{"compound": "CoNi2Pd", "space_group": "P-6m2", "method": "DFT-PBEsol", "volume [Å³/atom]": 11.7}
{"compound": "Ga3In2P3S3", "space_group": "Pm", "system": "neutral Ga vacancy (next to 3 P and 1 S), 33-atom cell, chemical potentials of the pure elements", "method": "SevenNet-0+D3(BJ) (machine-learned potential)", "formation energy [eV]": 2.74}
{"compound": "BaSn2Sr3Te6", "space_group": "P1", "method": "SOGGA", "remark": "doubtful", "mean electron effective mass [m_e]": 0.22}
{"compound": "hexagonal Laves phase V2Zr", "method": "DFT-HSE06", "density of states within about 0.4 eV of the Fermi level [states/eV per atom]": 1.311}
{"compound": "AgBa2Sr", "space_group": "Pnma", "system": "(010) facet, 16.6 Å thick", "method": "DFT-r2SCAN", "mean distance to the nearest neighbour [Å]": 3.354, "distance between the film's outermost nuclei [Å]": 15.28, "shortest distance between two atoms [Å]": 3.284}
{"compound": "Nb3Ni", "space_group": "Pm-3n", "system": "Co atom occupying a Ni lattice site, 1 of 8 replaced", "method": "DFT-PBEsol", "substitution energy [eV]": 0.04}
{"compound": "RhPd5", "space_group": "P4/mmm", "system": "(110) surface, 3.9 Å film", "method": "DFT-r2SCAN", "mean distance to the nearest neighbour [Å]": 2.649, "distance between the film's outermost nuclei [Å]": 1.949, "shortest distance between two atoms [Å]": 2.506}
{"compound": "Cu8Pd", "system": "(100) film, ~12 Å slab cut parallel to {110} of the cubic parent structure, with Au occupying the outermost Cu sites", "method": "DFT-r2SCAN", "work function [eV]": 4.94}
{"compound": "C3N6Y2", "space_group": "C2/m", "system": "Sn atom occupying an Y lattice site, 1 of 6 replaced", "method": "optPBE-vdW", "remark": "doubtful: it includes the strain energy of another functional's geometry", "substitution energy [eV]": 6.64}
{"compound": "Hf2N6Sc3Zr", "space_group": "C2/m", "system": "(010) facet, 14.3 Å thick", "method": "TM", "work function [eV]": 2.87}
{"compound": "MnSe (manganese selenide)", "space_group": "P63/mmc", "system": "(11-20) facet, 9.4 Å thick", "method": "DFT (LDA)", "remark": "not the ground state", "work function [eV]": 4.80}
{"compound": "Cd3Mg3S8Zn2", "space_group": "P-4", "system": "Be atom occupying a Mg lattice site (site 1 of 2), 1 of 6 replaced", "method": "DFT-r2SCAN", "lattice constant a [Å]": 5.633, "lattice constant c [Å]": 11.17, "mean distance from the doped site to its 4 nearest neighbours [Å]": 2.165, "change in volume per atom [%]": -2.827}
{"compound": "As2IrLaRh", "space_group": "P4/nmm", "system": "(100) facet, 4.3 Å thick", "method": "DFT-r2SCAN", "theoretical band gap [eV]": 0.00}
{"compound": "Hf5Se7Te3", "space_group": "P3m1", "system": "neutral Te vacancy (site 1 of 3), supercell size: 45 atoms", "method": "r2SCAN+D3(BJ)", "density of states within about 0.4 eV of the Fermi level [states/eV per atom]": 0.290}
{"compound": "TaTiW6", "space_group": "P4/mmm", "system": "Pb atom occupying a Ta lattice site, 1 of 4 replaced", "method": "rVV10", "density of states within about 0.4 eV of the Fermi level [states/eV per atom]": 0.617}
{"compound": "GeO", "space_group": "Pca21", "system": "sheet, 1 layer", "method": "HSE06+BSE", "binding energy of the lowest direct exciton [eV]": 1.684, "energy of the lowest bright exciton [eV]": 2.824}